Calculations on SnZrReSe6 (tin zirconium rhenium selenide) [P3m1, trigonal] with rev-vdW-DF2 yield a density of 6.748 g cm⁻³, an average nearest-neighbor distance of 2.653 Å, a lattice parameter a of 3.714 Å, a unit-cell parameter c of 17.92 Å and an average Re-site bond length (6 nearest neighbors) of 2.566 Å.
Calculations on MnReS4 (manganese rhenium sulfide) [P-1, triclinic] (-0.75% [001] uniaxial strain) with PBE+D3(BJ) (remark: doubtful) yield a hole effective mass (harmonic mean over directions) of 1.366 mₑ.
With DFT-PBE, we obtain for an atomically thin sheet of SnMoS4 (tin molybdenum sulfide) (biaxial strain ε∥ = +2%) a near-Fermi-level density of states (DOS, window half-width ≈ 0.2 eV) of 0.422 states/eV per atom, a strain energy of 7.105 meV/atom and a mean in-plane 2D stress (positive = tensile) of 1.557 N/m.
With SevenNet-l3i5 (machine-learned potential), we obtain for ScLaO3 (scandium lanthanum oxide) [R32, rhombohedral] a single-crystal elastic constant C44 of 46.69 GPa, a νH of 0.329, a longitudinal sound speed in the polycrystalline material of 6.094 km s⁻¹, a transverse elastic wave velocity in the polycrystal of 3.078 km s⁻¹ and a Debye temperature (elastic) of 419.9 K.
With HSE03, we obtain for LiTaO3 (lithium tantalum oxide) [R-3c, rhombohedral] a calculated band gap of 4.5 eV. When LiTaO3 (R3c) is measured, the band gap is 4.7 eV.
With PW91, we obtain for TaNbCN [Cm, monoclinic] (Cm ordered phase, 62% dissimilar pairs) (remark: doubtful: it includes the strain energy of another functional's geometry) a ΔEf of -0.9 eV atom⁻¹.
Calculations on ZrMoCoSi2 (zirconium molybdenum cobalt silicide) [I-4m2, tetragonal] with DFT-PBEsol yield a lattice parameter a of 3.745 Å, a unit-cell parameter c of 10.61 Å, a density of 6.749 g cm⁻³, an average nearest-neighbor distance of 2.459 Å, a minimum first-shell coordination distance d_min of Zr of 2.887 Å and a distance from zirconium to the furthest atom in its first coordination sphere of 3.246 Å.
Calculations on KSr2AsCl2 [P-6m2, hexagonal] with DFT-PBEsol yield a single-crystal elastic constant C13 of 10.17 GPa, a single-crystal elastic constant C33 of 54.08 GPa, a single-crystal elastic constant C44 of 9.57 GPa, a νH of 0.286, a longitudinal sound speed in the polycrystalline material of 3.700 km s⁻¹ and a transverse elastic wave velocity in the polycrystal of 2.024 km s⁻¹.
Calculations on Zr3GeO8 [C2/m, monoclinic] with PBE+rVV10L yield an electron effective mass of 0.61 mₑ.
With SCAN, we obtain for Pd3Cd3Sb2 (palladium cadmium antimonide) [Pm, monoclinic] (biaxially strained by +3% in the (010) plane) (remark: doubtful: it includes the strain energy of another functional's geometry) a strain energy of -0.825 meV/atom.
With HSE06@PBE, we obtain for KBiHf2O6 [Amm2] (+1.5% biaxial strain in the (001) plane) a calculated minimum vertical band gap of 5.146 eV.
With PBE+U, we obtain for AgZnVF6 (silver zinc vanadium fluoride) [P-31c, trigonal] a mean atomic volume of 13 Å³/atom.
With DFT-PBEsol, we obtain for ZrTaW4N6 (zirconium tantalum tungsten nitride) [P3m1, trigonal] (biaxially strained by +1% in the (0001) plane) a lattice parameter a of 2.952 Å, a unit-cell parameter c of 16.62 Å, a density of 14.45 g cm⁻³, an average nearest-neighbor distance of 2.163 Å, a minimum first-shell coordination distance d_min of Ta of 2.203 Å and a distance from tantalum to the furthest atom in its first coordination sphere of 2.206 Å.
Calculations on MgSnSb2 [R3m] with DFT (LDA) (remark: doubtful) yield a near-Fermi-level density of states (DOS, window half-width ≈ 0.2 eV) of 0.185 states/eV per atom.
Calculations on Al3B5N8 [Pmm2, orthorhombic] (at a pressure of 1 GPa) with DFT (LDA) yield a mean atomic volume of 9 Å³/atom.
Calculations on PbZrO3 [Pm-3m] (on the lattice of PbTiO3) with DFT (LDA) yield an electron effective mass of 0.24 mₑ.
With DFT-r2SCAN, we obtain for ordered Mg0.5Zn0.5O [R-3m, rhombohedral] (+3% [11-20] uniaxial strain) a lowest optical phonon frequency at Γ (imaginary shown as negative) of 103.6 cm^-1, an average ε∞ of 3.786 and a static refractive index n(0) averaged over directions of 1.946.
Calculations on WS3 (tungsten sulfide) [P4/ncc, tetragonal] with DFT-PBEsol yield a compression modulus of 30 GPa.
Calculations on NaBiTe2 [P4/mmm] with DFT-r2SCAN yield a lattice parameter a of 4.513 Å, a unit-cell parameter c of 6.250 Å, a density of 6.356 g cm⁻³, an average nearest-neighbor distance of 3.125 Å and a shortest Bi nearest-neighbor distance of 3.125 Å.
With DFT-r2SCAN, we obtain for Ca3Ag3AsP2 [P3, trigonal] a mean atomic volume of 20 Å³/atom.
With LAK, we obtain for an atomically thin sheet of Hf2TiS3Se3 a valence band maximum below the vacuum level of 6.2 eV.
With DFT-PBE, we obtain for LaIr2Si2 [P4/nmm] (+2% uniaxial strain along [001], other dimensions held) (remark: doubtful) a near-Fermi-level density of states (DOS, window half-width ≈ 0.2 eV) of 0.625 states/eV per atom.
Calculations on ordered Ge0.75Si0.25O2 [R-3, rhombohedral] (-1.6% [1-100] uniaxial strain) with MACE-MPA-0 (machine-learned potential) yield a strain energy of 2.757 meV/atom and a σ (uniaxial, tension positive) of -6.386 GPa.
Calculations on RuAl2 intermetallic [I4/mmm, tetragonal] with DFT-PBEsol yield a ΔEf of -0.6 eV atom⁻¹.